DFT results

r2SCAN meta-GGA gives Ti2CrIr2NiGa2 [P-4m2, no. 115] (remark: doubtful) a minimum optical phonon frequency ω_min at the Γ point (imaginary modes negative) of 93.82 cm-1.
PET-OMat-S (machine-learned potential) gives NiCu2Sn4 [R-3m, no. 166] a minimum optical phonon frequency ω_min at the Γ point (imaginary modes negative) of 58.03 cm-1.
rVV10 gives C2H6N4Se2 [P2_1/c, no. 14] (at a pressure of 1.5 GPa) a minimum optical phonon frequency ω_min at the Γ point (imaginary modes negative) of 59.37 cm-1.
SevenNet-0+D3(BJ) (machine-learned potential) predicts that Ag2SbOF5 [Imm2, no. 44] has a minimum optical phonon frequency ω_min at the Γ point (imaginary modes negative) of -47.05 cm-1.